* SnFe2Ta (No. 225), neutral Fe-site vacancy, 32-atom supercell: r2SCAN (remark: not the ground state) DOS within ~0.4 eV of EF 0.849 states/eV per atom, spin polarisation near the Fermi level -59.33 %, total spin magnetic moment of the cell 24.25 Bohr magnetons, largest on-site spin moment 2.328 Bohr magnetons